Computed values

| Formula | Symmetry | Case | Functional | Remark | Formation energy [eV] |
|---|---|---|---|---|---|
| Pb4SnSe4Te | Cm | neutral Se-on-Pb antisite defect (SePb) (site 3 of 4), 30-atom cell, from the pure elements | SevenNet-l3i5 (machine-learned potential) | - | 1.84 |
| Ga7P2As3Sb2 | P1 | neutral As vacancy (site 3 of 3), 28-atom cell, from the pure elements | DFT (PBEsol) | - | 2.83 |
| Hf3P | Cmcm | neutral vacancy on the Hf sublattice (VHf) (10-fold site), 24-atom cell, Hf-rich | hybrid DFT (HSE06) | doubtful: it includes the strain energy of another functional's geometry | 3.17 |
| NaAgN2O4 | Fdd2 | neutral vacancy on the N sublattice (VN) (site 2 of 2), 32-atom cell, from the pure elements | mBEEF | doubtful: it includes the strain energy of another functional's geometry | 1.12 |
| KNaPb2Br6 | R3 | neutral Pb vacancy (site 2 of 2), 30-atom cell, from the pure elements | hybrid DFT (HSE06) | doubtful: it includes the strain energy of another functional's geometry | 4.04 |
| Sc8SiAs3Te4 | R-3m | neutral vacancy on the As sublattice (VAs), 32-atom cell, from the pure elements | DFT (PBEsol) | - | 3.86 |
| Hf2ZrAgN | P4/mmm | neutral vacancy on the Ag sublattice (VAg), 30-atom cell, from the pure elements | DFT (PBEsol) | - | 2.83 |
| Ta3Cr5N4 | P4mm | neutral vacancy on the Ta sublattice (VTa) (site 2 of 3), 48-atom cell, from the pure elements | DFT (r2SCAN) | doubtful: the cells may be in different spin or electronic states, so their differences needn't come from the stated change | 4.11 |
| Nb10Si6C | P-31m | neutral vacancy on the Nb sublattice (VNb) (site 2 of 3), 34-atom cell, from the pure elements | r²SCAN+D3(BJ) | - | 2.06 |
| Rb3NiO2 | P41212 | neutral Rb vacancy (4-fold site), 24-atom cell, from the pure elements | GAM | doubtful: it includes the strain energy of another functional's geometry | -0.19 |
| CaLaTi2O6 | R32 | neutral vacancy on the Ti sublattice (VTi), 40-atom cell, from the pure elements | DFT (PBEsol) | - | 4.02 |
| Sn2Si3 | I-4m2 | neutral Si vacancy (site 3 of 3), 30-atom cell, Si-rich | r²SCAN+SOC | doubtful: it includes the strain energy of another functional's geometry | 1.88 |
| Cd2InSbO6 | R3 | neutral interstitial H atom (H_i), 30-atom cell, from the pure elements | DFT (r2SCAN) | - | 0.74 |
| HfNiCuIn | P-3m1 | neutral Cu-on-Ni antisite defect (CuNi), 32-atom cell, from the pure elements | DFT (PBEsol) | - | 0.43 |
| HfNiZn11 | P-1 | neutral vacancy on the Zn sublattice (VZn) (next to 1 Hf, 1 Ni and 12 Zn), 26-atom cell, from the pure elements | DFT (r2SCAN) | - | 1.14 |
| ZrTiPd | P4/mmm | neutral vacancy on the Ti sublattice (VTi), 54-atom cell, from the pure elements | r²SCAN+SOC | - | 2.64 |
| SnGe3Si2N8 | C2/m | neutral vacancy on the Ge sublattice (VGe) (6-fold site), 28-atom cell, from the pure elements | PBEsol+D3(BJ) | doubtful: it includes the strain energy of another functional's geometry | 7.21 |
| Ti5Pt3 | Cmmm | neutral vacancy on the Ti sublattice (VTi) (site 1 of 3), 32-atom cell, Pt-rich | DFT (PBEsol) | - | 1.05 |
| Zr2Pd2Ag2InAl | P-4m2 | neutral In-on-Pd antisite defect (InPd), 32-atom cell, from the pure elements | WC | doubtful: it includes the strain energy of another functional's geometry | 1.58 |
| Ti3TaSn2 | P-3m1 | neutral Ta vacancy, 54-atom cell, from the pure elements | r²SCAN+D3(BJ) | - | 1.83 |
| Y3IrPtAgIn3 | P3 | neutral In self-interstitial (In_i), 27-atom cell, from the pure elements | DFT (PBEsol) | - | 2.16 |
| FeAlF6 | P-31c | neutral Al vacancy, 48-atom cell, from the pure elements | hybrid DFT (HSE06) | doubtful: it includes the strain energy of another functional's geometry | 19.22 |
| NaCdSbS3 | C2/c | neutral vacancy on the S sublattice (VS) (4-fold site), 24-atom cell, from the pure elements | r²SCAN+SOC | doubtful: it includes the strain energy of another functional's geometry | 1.96 |
| FrLiMgTe2 | I-4m2 | neutral vacancy on the Mg sublattice (VMg), 25-atom cell, from the pure elements | revTPSS | doubtful: it includes the strain energy of another functional's geometry | 3.97 |